PtSrBa(11-20) surface [P3m1], 8.8 Å slab / SevenNet-0 (machine-learned potential) / surface energy 0.34 J m⁻²
NiCu3 [P4/mmm], (110) surface, 5.3 Å film / HSE06 (remark: doubtful: it includes the strain energy of another functional's geometry) / surface energy 1.64 J m⁻²